{"formula": "HF adsorbed on Ni/Si-terminated NiSi(111)", "xc": "rev-vdW-DF2", "F–H bond length in the adsorbate [angstrom]": 0.95}
{"formula": "HF adsorbed on Rh(111) with an N precoverage of 6.0 nm⁻²", "case": "1.01 nm² of surface per periodic cell", "xc": "rev-vdW-DF2", "remark": "the layer rearranges into a lower form than its reference", "F–H bond length in the adsorbate [angstrom]": 0.94}